TiIn₂CaO₆ (R3), Caᵢ (q = 0), 40 atoms/cell by WC (remark: doubtful: the moment doesn't fit the electron count, so bands are partly filled on this k-mesh) → net spin magnetic moment per cell 1.527 Bohr magnetons, maximum local spin moment 0.675 Bohr magnetons
TiO (P-62m), Ni substituting for Ti (6-fold site), 1 in 18 by HSE12s → net spin magnetic moment per cell 1.881 Bohr magnetons, maximum local spin moment 1.319 Bohr magnetons
CuKS (Pnma), Pb_{Cu}, 1/8 substitution by vdW-DF2 → net spin magnetic moment per cell 0.998 Bohr magnetons, maximum local spin moment 0.206 Bohr magnetons
HfRb₂ClBr₅ (I4mm), Se_{Br} (5-fold site), 1/20 substitution by r²SCAN → net spin magnetic moment per cell 1 Bohr magnetons, maximum local spin moment 0.577 Bohr magnetons
AgCs₂F₅ (P4/mmm), V_{F} (q = 0) (5-fold site), 32 atoms/cell by r2SCAN+D4 → net spin magnetic moment per cell 1 Bohr magnetons, maximum local spin moment 0.553 Bohr magnetons
AuNaI₄O₁₂ (P1), Ge_{I} (site 2 of 4), 1/8 substitution by r2SCAN+D3(BJ)-ATM → net spin magnetic moment per cell 1 Bohr magnetons, maximum local spin moment 0.267 Bohr magnetons
MnMgTeO₆ (P312), Teᵢ (q = 0), 27 atoms/cell by r²SCAN (remark: not the ground state) → net spin magnetic moment per cell 7 Bohr magnetons, maximum local spin moment 2.371 Bohr magnetons
γ-Si3N4 (Fd-3m), Nb substituting for Si (6-fold site), 16.7% Nb by r²SCAN → net spin magnetic moment per cell 1 Bohr magnetons, maximum local spin moment 0.523 Bohr magnetons